When Tb2Ir2Hg (C2/c) is calculated with DFT (PBEsol), the volume per atom is 20.9 Å³/atom.